| Formula | System | Method | Remark | Short lattice constant of the pseudocubic cell [Å] | Intermediate pseudocubic lattice constant [Å] | Longest cell edge in the pseudocubic setting [Å] |
|---|---|---|---|---|---|---|
| ZrO2 with the monoclinic P21/c structure and dual cation substitution by La (6.25%) and V (6.25%) | fully relaxed, single Zr28La2V2O64 SQS | HSE | not checked against measurements | 5.165 | 5.183 | 5.410 |
| antipolar o-Hf0.25Zr0.75O2 (Pbca) with uncompensated V_O on 4.69% of O sites | fully relaxed, single Zr24Hf8O61 SQS | r²SCAN | not checked against measurements | 5.039 | 5.061 | 5.259 |
| ZrO2 with the monoclinic P21/c structure, Cd acceptors on 9.38% of the cation sublattice, O-site vacancies (4.69%) providing charge compensation | fully relaxed, single Zr29Cd3O61 SQS | DFT-LDA | not checked against measurements | 5.120 | 5.142 | 5.266 |
| ZrO2 with the monoclinic P21/c structure, Sc acceptors on 6.25% of the cation sublattice, O-site vacancies (1.56%) providing charge compensation | polar-phase (111) in-plane lattice, ε_∥ = +1%, this phase in its lowest-energy epitaxial orientation, single quasirandom Zr30Sc2O63 supercell | DFT-LDA | not checked against measurements | 4.907 | 5.041 | 5.272 |
| Hf0.5Zr0.5O2 with the monoclinic P21/c structure, Sc acceptors on 6.25% of the cation sublattice, O-site vacancies (1.56%) providing charge compensation | polar-phase (001) in-plane lattice, ε_∥ = -3%, this phase in its lowest-energy epitaxial orientation, single quasirandom Hf15Zr15Sc2O63 supercell | GGA-PBEsol | not checked against measurements | 4.883 | 5.076 | 5.405 |
| tetragonal (P42/nmc) Hf0.5Zr0.5O2 with Ge on 6.25% of the cation sites | stress-free, one quasi-random Hf15Zr15Ge2O64 cell | DFT-LDA | not checked against measurements | 5.006 | 5.018 | 5.103 |
| monoclinic (P21/c) ZrO2 with Al on 6.25% of the cation sites, Ga on 6.25% of the cation sites and compensating vacancies on 3.12% of the O sites | stress-free, one quasi-random Zr28Al2Ga2O62 cell | r²SCAN | not checked against measurements | 5.123 | 5.166 | 5.317 |
| tetragonal Hf0.5Zr0.5O2:Ge (P42/nmc, Ge at 6.25% of cations) | polar-phase (111) in-plane lattice, ε_∥ = -1%, this phase in its lowest-energy epitaxial orientation, single quasirandom Hf15Zr15Ge2O64 supercell | DFT-LDA | not checked against measurements; the tetragonal cell is distorted, and is tetragonal only on average | 5.018 | 5.037 | 5.144 |